4H-SiC (#186), Cl$_{C}$-Va$_{C}$ associate, on the hexagonal site of C and the hexagonal site of C, net spin 1 μB at charge +2 and 0 μB at charge +1, in a metastable form at charge +2 / DD-r²SCAN (remark: such values missed their lab check) / spectral width of the emission at T = 0 K (e⁻ capture, initial q = +2) 0.40 eV / spectral width of the emission at T = 0 K (h⁺ capture, initial q = +1) 0.37 eV
corundum (Al$_2$O$_3$), Cr$_{Al}$, net spin 3 μB at charge 0 and 4 μB at charge -1 / HSE06 (remark: such values missed their lab check) / spectral width of the emission at T = 0 K (h⁺ capture, initial q = -1) 0.78 eV
alpha-Ge, C$_{Ge}$-Va$_{Ge}$ associate, net spin 2 μB at charge -2 and 1 μB at charge -3 / HSE06 (remark: the spin is unsure; less sure for a partly filled level; depends on the cell's size; such values missed their lab check) / spectral width of the emission at T = 0 K (e⁻ capture, initial q = -2) 0.07 eV / spectral width of the emission at T = 0 K (h⁺ capture, initial q = -3) 0.06 eV
m-HfO$_2$, Te$_{O}$, on the O site with 3 Hf neighbours at a mean 2.08 Å, net spin 0 μB at charge +2 and 1 μB at charge +1 / DD-r²SCAN (remark: it has rearranged away from the named sites; a lower electronic state was found; one charge is never the lowest (negative U); such values missed their lab check) / spectral width of the emission at T = 0 K (e⁻ capture, initial q = +2) 0.53 eV
zinc-blende SiGe, Pd$_{Si}$, an ordered alloy, net spin 1 μB at charge +1 and 0 μB at charge 0 / DD-r²SCAN (remark: the same atoms are lower as another defect; the spin is unsure; such values missed their lab check) / spectral width of the emission at T = 0 K (e⁻ capture, initial q = +1) 0.09 eV / spectral width of the emission at T = 0 K (h⁺ capture, initial q = 0) 0.09 eV
diamond cubic Si, Pt$_{Si}$-Sn$_{Si}$ associate, net spin 0 μB at charge +2 and 1 μB at charge +1 / HSE06 (remark: such values missed their lab check) / spectral width of the emission at T = 0 K (e⁻ capture, initial q = +2) 0.10 eV
β-Si$_3$N$_4$, Au$_{Si}$, net spin 1 μB at charge -2 and 0 μB at charge -3 / r²SCAN (remark: such values missed their lab check) / spectral width of the emission at T = 0 K (e⁻ capture, initial q = -2) 0.43 eV / spectral width of the emission at T = 0 K (h⁺ capture, initial q = -3) 0.44 eV
alpha-quartz SiO$_2$, Cd$_{Si}$, net spin 1 μB at charge -1 and 0 μB at charge -2 / r²SCAN (remark: such values missed their lab check) / spectral width of the emission at T = 0 K (e⁻ capture, initial q = -1) 0.54 eV / spectral width of the emission at T = 0 K (h⁺ capture, initial q = -2) 0.53 eV
beta-Ga2O3 (C2/m), interstitial Ga, net spin 0 μB at charge +3 and 1 μB at charge +2 / HISS (remark: one charge is never the lowest (negative U); the host also self-traps holes; such values missed their lab check) / spectral width of the emission at T = 0 K (h⁺ capture, initial q = +2) 0.66 eV
cubic C (#227), Ge$_{C}$-Va$_{C}$ associate, net spin 1 μB at charge -1 and 0 μB at charge -2 / HISS (remark: such values missed their lab check) / spectral width of the emission at T = 0 K (e⁻ capture, initial q = -1) 0.21 eV / spectral width of the emission at T = 0 K (h⁺ capture, initial q = -2) 0.13 eV
monoclinic InGaZnO$_4$ (#10), Va$_{Ga}$, with its cations ordered, net spin 1 μB at charge -2 and 0 μB at charge -3 / r²SCAN (remark: one charge is never the lowest (negative U); the same atoms are lower as another defect; less sure for a partly filled level; such values missed their lab check) / spectral width of the emission at T = 0 K (h⁺ capture, initial q = -3) 0.34 eV
w-AlN, Va$_{N}$, net spin 1 μB at charge 0 and 0 μB at charge -1 / DD-r²SCAN (remark: the spin is unsure; a lower electronic state was found; such values missed their lab check) / spectral width of the emission at T = 0 K (h⁺ capture, initial q = -1) 0.57 eV
HfSiO4 (I41/amd), vacancy of Si, net spin 2 μB at charge 0 and 1 μB at charge -1 / HSE06 (remark: the same atoms are lower as another defect; such values missed their lab check) / spectral width of the emission at T = 0 K (e⁻ capture, initial q = 0) 0.62 eV / spectral width of the emission at T = 0 K (h⁺ capture, initial q = -1) 0.53 eV
monoclinic ZrO$_2$, Mo$_{Zr}$, net spin 0 μB at charge +2 and 1 μB at charge +1 / HISS (remark: the host also self-traps holes; such values missed their lab check) / spectral width of the emission at T = 0 K (h⁺ capture, initial q = +1) 0.55 eV
hexagonal GaN, W$_{Ga}$, net spin 0 μB at charge +3 and 1 μB at charge +2 / r²SCAN (remark: such values missed their lab check) / spectral width of the emission at T = 0 K (e⁻ capture, initial q = +3) 0.41 eV